First-principles data

an O vacancy in amorphous In-Ga-Zn oxide (In:Ga:Zn = 1:4:1), 174-atom sample no. 1, Fermi level at the conduction band minimum, against ½O2 by HSE06 hybrid DFT (remark: a learned potential made the glass; not checked against measurements; corrected for the glass's own relaxation; a lower path may be missing) -> lowest formation energy plus long-range migration barrier (charge +2) 4.33 eV
an O vacancy in amorphous Ga-Zn oxide (Ga:Zn = 1:5), 150-atom sample no. 2, Fermi level at the conduction band minimum, against ½O2 by DD-PBE0 (remark: a learned potential made the glass; not checked against measurements) -> lowest formation energy plus long-range migration barrier (charge +2) 5.44 eV
V_O in a-InGaZnO₄ (cooling rate 3 K/ps), 168-atom supercell, sample 1, EF at the CBM, referenced to ½O₂ by HISS (remark: a learned potential made the glass; not checked against measurements; the highest saddle's energy is only estimated) -> lowest formation energy plus long-range migration barrier (charge +2) 4.89 eV
V_O in amorphous In-Ga-Zn-O (In:Ga:Zn = 3:2:1 at. ratio), 174-atom supercell, sample 1, EF at the CBM, referenced to ½O₂ by HISS (remark: a learned potential made the glass; not checked against measurements; the highest saddle's energy is only estimated) -> lowest formation energy plus long-range migration barrier (charge +2) 4.72 eV
interstitial hydrogen in amorphous indium gallium zinc oxide (In:Ga:Zn = 3:1:2), 168-atom supercell, sample 4, EF at the CBM, referenced to ½H₂ by HSE06 (relaxed in HSE06) (remark: a learned potential made the glass; the activation energy is too high, to judge by measurements) -> lowest formation energy plus long-range migration barrier (charge +1) -0.10 eV
V_O in a-In-Zn-O (In:Zn = 1:2), mean over samples, EF = E_CBM, vs. ½O₂ by r2SCAN meta-GGA (remark: a learned potential made the glass; not checked against measurements) -> lowest formation energy plus long-range migration barrier (charge +2) 2.67 eV
V_O in a-In-Zn-O (In:Zn = 1:1), 162-atom supercell, sample 1, EF at the CBM, referenced to ½O₂ by DD-PBE0 (remark: a learned potential made the glass; not checked against measurements; corrected for the glass's own relaxation) -> lowest formation energy plus long-range migration barrier (charge +2) 3.48 eV
interstitial hydrogen in amorphous indium gallium zinc oxide (In:Ga:Zn = 4:1:1), 174-atom supercell, sample 1, EF at the CBM, referenced to ½H₂ by DD-PBE0 (remark: a learned potential made the glass; the activation energy is too high, to judge by measurements) -> lowest formation energy plus long-range migration barrier (charge +1) 0.34 eV